First-principles data

crystal  space group  method  result
Ca3Ir4Si4  Immm  DFT-r2SCAN  ε″ (interband, 3 eV) 11; ε″ (interband, 5 eV) 5.9
La3CSb  Pm-3m  r2SCAN+rVV10  ε″ (interband, 0.5 eV) 4.3; ε″ (interband, 0.75 eV) 33; ε″ (interband, 1 eV) 29; ε″ (interband, 1.25 eV) 12; ε″ (interband, 1.5 eV) 7.5; ε″ (interband, 2 eV) 4.6
LaPd5In2  Immm  DFT-r2SCAN  ε″ (interband, 0.5 eV) 34; ε″ (interband, 0.75 eV) 31; ε″ (interband, 1 eV) 30; ε″ (interband, 1.25 eV) 21; ε″ (interband, 1.5 eV) 18; ε″ (interband, 2 eV) 20
Ag5Zn4  I4/mmm  DFT-r2SCAN  ε″ (interband, 3 eV) 7.0; ε″ (interband, 5 eV) 3.4
ordered BaAg3In0.5Al0.5  C2/m  DFT-r2SCAN  ε″ (interband, 3 eV) 5.3; ε″ (interband, 5 eV) 4.1
Pd3AuSb  C2/c  DFT-r2SCAN  ε″ (interband, 3 eV) 10; ε″ (interband, 5 eV) 7.1
Ru2Si  Cm  DFT-r2SCAN  ε″ (interband, 0.5 eV) 80; ε″ (interband, 0.75 eV) 61; ε″ (interband, 1 eV) 46; ε″ (interband, 1.25 eV) 33; ε″ (interband, 1.5 eV) 33; ε″ (interband, 2 eV) 26
PrNiGa  Pnma  DFT-r2SCAN  ε″ (interband, 0.5 eV) 63; ε″ (interband, 0.75 eV) 38; ε″ (interband, 1 eV) 32; ε″ (interband, 1.25 eV) 22; ε″ (interband, 1.5 eV) 21; ε″ (interband, 2 eV) 21
Mg8ZnIn5  I-4  DFT-r2SCAN  ε″ (interband, 0.5 eV) 207; ε″ (interband, 0.75 eV) 112; ε″ (interband, 1 eV) 75; ε″ (interband, 1.25 eV) 51; ε″ (interband, 1.5 eV) 35; ε″ (interband, 2 eV) 18
Cu5GaAl2  I4/mmm  DFT-r2SCAN  ε″ (interband, 0.5 eV) 52; ε″ (interband, 0.75 eV) 40; ε″ (interband, 1 eV) 20; ε″ (interband, 1.25 eV) 14; ε″ (interband, 1.5 eV) 15; ε″ (interband, 2 eV) 21
BaCuTe2Se4  I-42m  r2SCAN+rVV10  ε″ (interband, 0.5 eV) 24; ε″ (interband, 0.75 eV) 30; ε″ (interband, 1 eV) 23; ε″ (interband, 1.25 eV) 13; ε″ (interband, 1.5 eV) 7.8; ε″ (interband, 2 eV) 5.8
Ba6Mg5Zn  Cmmm  DFT-r2SCAN  ε″ (interband, 3 eV) 6.9; ε″ (interband, 5 eV) 2.2